- rhombohedral Bi (R-3m), -3% uniaxial strain along [1-100]: r2SCAN (remark: doubtful) electronic DOS in a window of about ±0.2 eV centered on the Fermi energy 0.071 states/eV per atom
- gray tin (Sn): r2SCAN+rVV10 electronic DOS in a window of about ±0.2 eV centered on the Fermi energy 0.028 states/eV per atom
- SbNbSe4 (Cmmm): PBE electronic DOS in a window of about ±0.2 eV centered on the Fermi energy 0.376 states/eV per atom
- Na3SbAs2Cl2 (Fmm2), at 6 GPa: PBEsol (remark: doubtful) electronic DOS in a window of about ±0.2 eV centered on the Fermi energy 0.323 states/eV per atom
- Se4SnV (P2/m, monoclinic): r2SCAN+rVV10 electronic DOS in a window of about ±0.2 eV centered on the Fermi energy 0.546 states/eV per atom, spin polarisation in the vicinity of the Fermi level 56.86 %, max. atomic spin moment ms 1.393 μB
- Ti3Ag (Pm-3m): PBE electronic DOS in a window of about ±0.2 eV centered on the Fermi energy 1.696 states/eV per atom, mean magnitude of the group velocity on the Fermi surface 1.681 10⁵ m/s, spin polarisation in the vicinity of the Fermi level -14.49 %, max. atomic spin moment ms 0.227 μB
- MoN2Ti (P-6m2, hexagonal), ε_[1-100] = +1.2%, uniaxial: PBE electronic DOS in a window of about ±0.2 eV centered on the Fermi energy 0.619 states/eV per atom, mean magnitude of the group velocity on the Fermi surface 2.555 10⁵ m/s, energy relative to the unstrained structure 1.750 meV/atom, uniaxial tensile stress (negative in compression) 5.007 GPa
- MoN2W (Imm2, orthorhombic), ε_[100] = +2%, uniaxial: TPSS electronic DOS in a window of about ±0.2 eV centered on the Fermi energy 0.532 states/eV per atom, mean magnitude of the group velocity on the Fermi surface 5.747 10⁵ m/s
- EuGe2Ni2 (I4/mmm, tetragonal): PBE (remark: doubtful) electronic DOS in a window of about ±0.2 eV centered on the Fermi energy 1.322 states/eV per atom, spin polarisation in the vicinity of the Fermi level 45.81 %
- VSiC2 (P63mc), on the lattice of WSiC2: SCAN electronic DOS in a window of about ±0.2 eV centered on the Fermi energy 0.483 states/eV per atom
- Pb2ZrTaO6 (P4/mmm), at 8 GPa: PBEsol electronic DOS in a window of about ±0.2 eV centered on the Fermi energy 0.417 states/eV per atom
- dhcp Al, biaxially strained by +1% in the (0001) plane: PBEsol electronic DOS in a window of about ±0.2 eV centered on the Fermi energy 0.412 states/eV per atom, mean magnitude of the group velocity on the Fermi surface 12.94 10⁵ m/s, energy relative to the unstrained structure 1.881 meV/atom, mean biaxial stress (tension positive) 1.824 GPa
- fluorite-type Al2Pt: PBEsol electronic DOS in a window of about ±0.2 eV centered on the Fermi energy 0.397 states/eV per atom, mean magnitude of the group velocity on the Fermi surface 9.864 10⁵ m/s
- CNNb2 (P4/nmm, tetragonal): LAK electronic DOS in a window of about ±0.2 eV centered on the Fermi energy 0.400 states/eV per atom
- CoRuSi4 (R-3m, rhombohedral): SCAN electronic DOS in a window of about ±0.2 eV centered on the Fermi energy 0.302 states/eV per atom
- Ag3Au3Ga2 (P-6m2, hexagonal): PW91 electronic DOS in a window of about ±0.2 eV centered on the Fermi energy 0.358 states/eV per atom
- CuMgO2 (P-6m2, hexagonal), biaxially strained by +2% in the (0001) plane: LDA electronic DOS in a window of about ±0.2 eV centered on the Fermi energy 0.451 states/eV per atom, mean magnitude of the group velocity on the Fermi surface 2.721 10⁵ m/s, mean biaxial stress (tension positive) 4.622 GPa
- Cu2LaSi (R-3m, rhombohedral): SCAN electronic DOS in a window of about ±0.2 eV centered on the Fermi energy 0.547 states/eV per atom, mean magnitude of the group velocity on the Fermi surface 4.994 10⁵ m/s
- Ag3Hg3P2 (Pmmm, orthorhombic): PBEsol electronic DOS in a window of about ±0.2 eV centered on the Fermi energy 0.380 states/eV per atom
- BAlNSb (Pmm2): revPBE electronic DOS in a window of about ±0.2 eV centered on the Fermi energy 0.279 states/eV per atom
- AgAl3Cu2 (Fmm2, orthorhombic): LDA electronic DOS in a window of about ±0.2 eV centered on the Fermi energy 0.305 states/eV per atom
- Hf3VCN3 (Amm2): SCAN electronic DOS in a window of about ±0.2 eV centered on the Fermi energy 0.244 states/eV per atom, spin polarisation in the vicinity of the Fermi level 2.29 %, max. atomic spin moment ms 1.670 μB
- Heusler Co2MnSi: PBEsol electronic DOS in a window of about ±0.2 eV centered on the Fermi energy 0.300 states/eV per atom, mean magnitude of the group velocity on the Fermi surface 5.189 10⁵ m/s, spin polarisation in the vicinity of the Fermi level 97.04 %, max. atomic spin moment ms 2.932 μB; vs experimental value: ordered moment 3.6 μB (L21, for Mn)
- AlNi (R-3m, rhombohedral), biaxially strained by +4.5% in the (0001) plane: PBE electronic DOS in a window of about ±0.2 eV centered on the Fermi energy 0.390 states/eV per atom, mean magnitude of the group velocity on the Fermi surface 6.645 10⁵ m/s, energy relative to the unstrained structure 39.45 meV/atom, mean biaxial stress (tension positive) 9.698 GPa